Calculated properties

RPBE run on HfC in Fm-3m, in tension along [110], other stresses relaxed (remark: past the first instability in r2SCAN) finished: Cauchy stress at 17.5% tensile strain = 46.5 GPa, Cauchy stress at 20% tensile strain = 49.3 GPa, Cauchy stress at 22.5% tensile strain = 51.3 GPa, Cauchy stress at 25% tensile strain = 52.3 GPa, Cauchy stress at 27.5% tensile strain = 52.8 GPa, Cauchy stress at 30% tensile strain = 52.7 GPa